Formula  Symmetry  System  Theory  Remark  Surface energy [J/m^2]
SnCdK₂S₄  C2, monoclinic  (100) facet, slab thickness = 17.7 Å  r2SCAN+D3(BJ)  -  0.38
TaLaGe  P4/nmm, tetragonal  (100) facet, slab thickness = 6.1 Å  MACE-MPA-0 (machine-learned potential)  -  1.34
CdZn2O3  Cc  (010) surface, 15.1 Å film  PBEsol  -  0.95
Pd2Ge3  Pnma  (100) surface, 8.4 Å film  rev-vdW-DF2  doubtful: it includes the strain energy of another functional's geometry  1.54
MgSr₄Ba₅  P4/mmm, tetragonal  (110) facet, slab thickness = 6.1 Å  MACE-MPA-0 (machine-learned potential)  -  0.27
Al₂GaMn  I4/mmm, tetragonal  (100) facet, slab thickness = 5.6 Å  PBEsol  -  1.57
GaCu₂PtSc₄  R-3m, rhombohedral  (10-10) facet, slab thickness = 4.0 Å  PET-OMAD-S (machine-learned potential)  -  1.48
CuLa₃O₆  P2/m, monoclinic  (110) facet, slab thickness = 9.5 Å  MACE-MPA-0+D3(BJ) (machine-learned potential)  -  0.93